Computed values

Compound & Case & Theory & Remark & Result \\
\hline
Ti→P substitution at the coincident-site-lattice interface of C54 TiSi$_2$(001) and TaN(0001) (WC type, Ta-terminated) & substituting on the most open Ti site, one solute atom per 1.38 nm², matched at 7:19 surface cells, rotated by 4.2°, TaN strained by -1.2% and -1.8%, with a the shortest axis and c the longest & r²SCAN & not checked against measurements; an idealized interface, with no sites tried inside the TaN; the host has moments that may be an artifact & solute segregation energy, referenced to a substitutional site in bulk TiSi$_2$ (negative values favour segregation) -3.43 eV \\
Ti→Mo substitution at the coincident-site-lattice interface of C54 TiSi$_2$(001) and cubic 3C-SiC(111) (Si-terminated) & Ti-site substitutional, d = 1.2 Å from the interface plane, solute density 1 per 0.59 nm², commensurate at 3:7 surface cells, rotated through 10.7°, SiC lattice strained by 1.6% and 1%, axes labelled so a < b < c & r²SCAN & not checked against measurements; an idealized interface, with no sites tried inside the SiC & solute segregation energy, referenced to a substitutional site in bulk TiSi$_2$ (negative values favour segregation) 0.08 eV \\
Mn_Ti substitutional defect at the (101) twin boundary in C54-type TiSi$_2$ & substituting on the most compressed Ti site, one solute atom per 0.80 nm², with a the shortest axis and c the longest & r²SCAN & not checked against measurements & solute segregation energy, referenced to a substitutional site in bulk TiSi$_2$ (negative values favour segregation) -0.06 eV \\
Ti_Si at the coincidence-site interface between C54 TiSi$_2$(001) and TiN(111) terminated by N & antisite density one per 1.38 nm², 7:19 coincidence cell, 4.2° rotation, TiN strained by -3.1% and -3.6%, cell setting with a shortest and c longest & r²SCAN & not checked against measurements; an idealized interface, with no sites tried inside the TiN & minimum segregation energy over all sites, relative to a substitutional site in bulk TiSi$_2$ (negative if bound) -3.57 eV \\